Computed values

- clean Mo(110) surface versus an a-SiO$_{2}$ surface with 4.1 OH groups per nm², initial uptake of trimethylindium after the inhibitor (dimethylamino)trimethylsilane (100 Pa; a full layer wherever it stays), precursor pressure of 10 Pa: transition-state theory on rev-vdW-DF2//r²SCAN+rVV10 (no better than guessing on published processes) (remark: this method missed its lab check on sticking probabilities; first steps on ideal surfaces, not a film's selectivity; one patch of a glass that a learned potential made; the slab has a lower form; this approach missed its lab check on selectivity; uptake on Mo(110) is rough; uptake on SiO2 may be too high) log10 of the uptake rate on Mo(110) over that on SiO2 (150 °C) 7.6, log10 of the uptake rate on Mo(110) over that on SiO2 (250 °C) 6.4